First-principles data

According to r2SCAN+rVV10, Sb2OSe2(1 0 0) (space group C2/m) has a specific surface energy of 0.2 J m-2.